DFT results

| Crystal | Symmetry | Functional | Result |
|---|---|---|---|
| CsK2CoH6 | R-3 | DFT (r2SCAN) | V/N 15.4 A^3/atom |
| BaHg(SeO4)2 | R-3 | DFT (r2SCAN) | theoretical minimum direct energy gap 3.18 eV; theoretical E_gap with SO coupling 2.75 eV |
| WMo2Te4Se2 | P3m1, No. 156 | r²SCAN+rVV10 | Vzz at the W nucleus -20.8 ×10²¹ V/m²; EFG asymmetry parameter η at the W site 0.00 |
| Y-Ru-Ir-Zn compound Y2RuIrZn | Imm2, No. 44 | DFT (r2SCAN) | per-atom electron population of the occupied Y(4d) states 2.1; normalized first moment of the occupied Y 4d projected density of states about EF -2.39 eV; per-atom electron population of the occupied Ru(4d) states 7.6; normalized first moment of the occupied Ru 4d projected density of states about EF -1.86 eV; per-atom electron population of the occupied Ir(5d) states 8.2; normalized first moment of the occupied Ir 5d projected density of states about EF -2.62 eV |
| potassium indium neptunium chloride (KIn2NpCl6) | R3, No. 146 | r²SCAN+rVV10 | VB1–VB2 splitting in the spin channel of the VBM 0.12 eV; energy distance to the opposite-spin VBM 1.31 eV |
| europium ruthenium germanide (EuRuGe) | P4/nmm, No. 129 | DFT (r2SCAN) | imaginary part of the dielectric constant due to interband transitions at 0.5 eV 34; imaginary part of the dielectric constant due to interband transitions at 0.75 eV 17; imaginary part of the dielectric constant due to interband transitions at 1 eV 18; imaginary part of the dielectric constant due to interband transitions at 1.25 eV 27; imaginary part of the dielectric constant due to interband transitions at 1.5 eV 24; imaginary part of the dielectric constant due to interband transitions at 2 eV 14 |
| strontium copper arsenide (SrCu5As3) | Cmcm, No. 63 | DFT (r2SCAN) | Vzz at the Sr nucleus 0.97 ×10²¹ V/m²; EFG asymmetry parameter η at the Sr site 0.07; magnitude of CQ(Sr) 7.16 MHz; max. NQR freq. (Sr) 1.19 MHz |
| chromium zinc carbide (Cr2ZnC) | P63/mmc, No. 194 | DFT (r2SCAN) | V/N 11.3 A^3/atom |
| Zr6ON5 | C2/m, No. 12 | DFT (r2SCAN) | imaginary part of the dielectric constant due to interband transitions at 3 eV 2.1; imaginary part of the dielectric constant due to interband transitions at 5 eV 2.1 |
| ZnCoTeO6 | P-31c, No. 163 | r²SCAN+U | V/N 10.5 A^3/atom |
| lithium terbium holmium selenide (Li3TbHo2Se6) | C2/m, No. 12 | DFT (r2SCAN) | per-atom electron population of the occupied Tb(5d) states 1.9; per-atom electron population of the occupied Ho(5d) states 1.8; per-atom electron population of the occupied Se(4p) states 4.9; DOS-weighted average of E − E_VBM over occupied Se 4p states -1.89 eV |
| actinium iron thorium nitride (AcFeTh2N5) | I4/mcm, No. 140 | DFT (r2SCAN) | Vzz at the Fe nucleus 8.87 ×10²¹ V/m²; EFG asymmetry parameter η at the Fe site 0.07; Vzz at the Ac nucleus -15.0 ×10²¹ V/m²; EFG asymmetry parameter η at the Ac site 0.36; Vzz at the Th nucleus -29.7 ×10²¹ V/m²; EFG asymmetry parameter η at the Th site 0.45 |